[RPBE on r2SCAN geometries] TaTiN₂ (I4₁/amd), Al atom occupying a Ta lattice site (Al_Ta), chemically ordered alloy (remark: not checked against measurements): solution energy (against bulk Al and bulk Ta) = -0.03 eV
[PBEsol on rescaled r2SCAN geometries (VASP)] aluminium (Al) (Fm-3m), germanium on an aluminum site at a coherent twin boundary (CTB) on (111) (remark: not checked against measurements): segregation energy (on the site nearest the fault plane, negative if bound) = -0.054 eV